HSEsol predicts that rock-salt lithium chloride has an effective isotropic shear modulus μ of 24.7 GPa, an E<sub>iso</sub> of 60.5 GPa, a Poisson coefficient ν in the isotropic approximation of 0.223, a stiffness matrix element C11 of 65.0 GPa, a stiffness matrix element C12 of 22.2 GPa and a stiffness matrix element C13 of 22.2 GPa. As measured, it has a shear modulus of 19.23 GPa (rock salt, 295 K, Hill average of measured single-crystal constants, ultrasonic pulse), a Young's modulus of 47.97 GPa (NaCl structure, polycrystal, 298 K, Voigt-Reuss-Hill average of single-crystal constants, from single-crystal elastic constants), a Poisson's ratio of 0.248 (rock salt, 295 K, Hill average of single-crystal constants, ultrasonic pulse), a C11 of 49.27 GPa (single crystal, 295 K) and a C12 of 22.8 GPa (single crystal, 300 K).